GFN1-xTB (tight binding) run on NaCl-type GaN finished: energy relative to the wurtzite structure = 381.6 meV/atom